TiHf (Pmm2) was studied in GGA-PBEsol, where its V/N equals 19.1 A^3/atom.

B2 TiPt (at p = 9 GPa) was studied in PW91+SOC, where its electronic density of states near the Fermi level (within about 0.2 eV) equals 1.400 states/eV per atom and its average Fermi velocity equals 3.673 10⁵ m/s.